Calculated properties

B2Al2NP3 (space group P3m1), +0.5% uniaxial deformation along [11-20] | DFT (r2SCAN) | lattice constant a: 3.316 Å | lattice constant c: 11.32 Å | density: 2.802 g/cm³ | mean distance to the nearest neighbour: 1.948 Å | shortest distance from B to its first shell of neighbours: 1.589 Å | longest distance from B to its first shell of neighbours: 2.024 Å
MgSc2Fe (space group P4/mmm), ε_biax = +2% in the (001) plane, all other strains zero | hybrid DFT (HSE06) | energy relative to the unstrained cell: 9.156 meV/atom | mean in-plane stress, positive in tension: 3.722 GPa
NbRh2Co (space group P4/mmm) | DFT-PBEsol | computed band gap: 0.00 eV
Ti2CrIr2CuGa2 (space group Fmm2) | MACE-MPA-0 (machine-learned potential) | shear modulus (Hill average): 69.49 GPa | Young's modulus (Hill average): 185.6 GPa | highest zone-centre vibration of the computed cell: 278.9 cm⁻¹ | energy relative to the P-4m2 order with 100% unlike pairs: 43.79 meV/atom | Poisson's ratio (Hill average): 0.335 | longitudinal speed of sound in a polycrystal: 5.083 km/s
CrRuP (space group Pnma) | SevenNet-l3i5 (machine-learned potential) | formation energy: -0.44 eV/atom
Fe5Si7 (space group I4mm), ε_biax = -3% in the (001) plane, all other strains zero | DFT-PBEsol | mean distance to the nearest neighbour: 2.222 Å | shortest distance from Fe to its first shell of neighbours: 2.131 Å | longest distance from Fe to its first shell of neighbours: 2.432 Å
CsRbH2Cl4 (space group I422), at 0.5 GPa | hybrid DFT (HSE06) | change in volume: -3.807 %
Sr2CaCoS6 (space group P21/c), treated as non-magnetic | DFT-PBEsol | volume: 20.9 Å³/atom